crystal, symmetry, system, method, result
CuAl2-type AgIn2, -, "(101) face, 8.9 Å slab", GGA-PBE, WF 3.97 eV
1T-HfS2, "P-3m1, #164", "2D sheet, thickness of 3 layers", optB86b-vdW, ionization potential 6.45 eV
orthorhombic GeMgN2, "Pna2_1, #33", "(100) face, 11.1 Å slab", GGA-PBE, average nearest-neighbor distance ⟨dNN⟩ 1.881 Å; slab thickness between the outermost nuclei 9.448 Å; shortest interatomic distance 1.769 Å
B2 TiZn, Pm-3m, "(110) surface, 6.6 Å film", GGA-PBEsol, average nearest-neighbor distance ⟨dNN⟩ 2.659 Å; slab thickness between the outermost nuclei 4.491 Å; shortest interatomic distance 2.633 Å
orthorhombic GaInN2, "Pmn2_1, #31", "(100) face, 5.1 Å slab", GGA-PBE, conduction band minimum below the vacuum level 4.74 eV
CaAlAs, P3m1, "(11-20) surface, 9.9 Å film", GGA-PBEsol, γ_surf 0.79 J/m^2
thortveitite (O7Sc2Si2), -, "(110) face, 5.1 Å slab", GGA-PBEsol, conduction band minimum below the vacuum level 3.28 eV
CoNi4Al2Si3, Amm2, "Ag substituting for Ni (next to 2 Al, 6 Ni and 6 Si), 25% Ag", GGA-PBEsol, density of states N(E) averaged over approximately EF ± 0.4 eV 0.463 states/eV per atom